Calculated properties

Calculations on Sr on In's site in SrIn2Se4 in Fddd (site 32h at 0.09 0.0 0.95) with r²SCAN+rVV10 with HSE06 band edges (remark: further charges may be stable) yield a no. of unpaired e⁻ (charge 0) of 1 and a no. of unpaired e⁻ (charge -1) of 0.00. With r²SCAN with HSE06 band edges, we obtain for interstitial fluorine in cotunnite-type barium fluoride a no. of unpaired e⁻ (charge +1) of 0.00, a no. of unpaired e⁻ (charge 0) of 1 and a no. of unpaired e⁻ (charge -1) of 0.00. With r²SCAN with HSE06 band edges, we obtain for carbon substituting for nitrogen in ZnAl$_2$GeN$_4$ in I-42m, #121 a no. of unpaired e⁻ (charge +2) of 1, a no. of unpaired e⁻ (charge +1) of 2, a no. of unpaired e⁻ (charge 0) of 1 and a no. of unpaired e⁻ (charge -1) of 0.00. Calculations on Ti on Al's site in berlinite (AlPO4) in P3121 with r²SCAN with HSE06 band edges yield a no. of unpaired e⁻ (charge +1) of 0.00, a no. of unpaired e⁻ (charge 0) of 1, a no. of unpaired e⁻ (charge -1) of 0.00 and a no. of unpaired e⁻ (charge -2) of 1. With r²SCAN with HSE06 band edges, we obtain for interstitial Zr in Hf7ZrO16 in P1 (remark: further charges may be stable) a no. of unpaired e⁻ (charge +4) of 0.00, a no. of unpaired e⁻ (charge +3) of 1, a no. of unpaired e⁻ (charge +1) of 1 and a no. of unpaired e⁻ (charge 0) of 0.00. Calculations on potassium substituting for barium in barium calcium tungstate in I4/m, #87 with r²SCAN with HSE06 band edges yield a no. of unpaired e⁻ (charge +1) of 0.00, a no. of unpaired e⁻ (charge 0) of 1 and a no. of unpaired e⁻ (charge -1) of 0.00. With r²SCAN with HSE06 band edges, we obtain for a vacant gallium site in orthorhombic lanthanum gallate (remark: further charges may be stable) a no. of unpaired e⁻ (charge +1) of 0.00, a no. of unpaired e⁻ (charge -2) of 1 and a no. of unpaired e⁻ (charge -3) of 0.00. Calculations on a vacant iridium site in iridium(III) sulfide in Pbcn, #60 with r²SCAN with HSE06 band edges (remark: further charges may be stable) yield a no. of unpaired e⁻ (charge -2) of 1 and a no. of unpaired e⁻ (charge -3) of 0.00. Calculations on a vacant aluminum site in In$_2$AlN$_3$ in Cmc2$_1$, #36 with r²SCAN with HSE06 band edges (remark: further charges may be stable) yield a no. of unpaired e⁻ (charge +3) of 0.00, a no. of unpaired e⁻ (charge +2) of 1, a no. of unpaired e⁻ (charge +1) of 0.00, a no. of unpaired e⁻ (charge -1) of 2 and a no. of unpaired e⁻ (charge -2) of 1. Calculations on antisite gallium on the silver sublattice in Ag$_2$Ga$_2$Se$_3$S in C2, #5 with r²SCAN with HSE06 band edges (remark: further charges may be stable) yield a no. of unpaired e⁻ (charge +2) of 0.00, a no. of unpaired e⁻ (charge +1) of 1 and a no. of unpaired e⁻ (charge 0) of 0.00. With r²SCAN with HSE06 band edges, we obtain for aluminum substituting for zirconium in CaZr(SO$_4$)$_3$ in R3c, #161 a no. of unpaired e⁻ (charge +1) of 2, a no. of unpaired e⁻ (charge 0) of 1 and a no. of unpaired e⁻ (charge -1) of 0.00. With r²SCAN with HSE06 band edges, we obtain for fluorine substituting for oxygen in Ag$_2$CdO$_4$ in I4$_1$/a, #88 (remark: further charges may be stable) a no. of unpaired e⁻ (charge +1) of 0.00 and a no. of unpaired e⁻ (charge 0) of 1.